Simulation summary

With RPBE//rev-vdW-DF2, we obtain for the reaction Al(CH3)* + H* → Al* + CH4* on Al-terminated RuAl(100) (remark: this method puts whole depositions too far uphill) a Δ_rE for separately adsorbed species of -0.46 eV.
Calculations on an Al-for-Hf substitution paired with an O monovacancy in ordered Hf0.5Zr0.5O2 [Pc] (ordered alloy, lowest-energy configuration for each charge state) with DD-r2SCAN (remark: not checked against measurements) yield a lowest eigenvalue of the elastic dipole tensor in charge state +1, with the Fermi level at the VBM (positive for lattice expansion) of -8.2 eV, an intermediate principal value of the force dipole tensor (elastic dipole, positive for dilation of the crystal) in the +1 charge state, E_F at the valence band top of -0.2 eV and a highest principal component of the elastic dipole tensor, P_max (charge state +1, Fermi level at the valence band maximum, positive for expansion of the host) of 5.8 eV.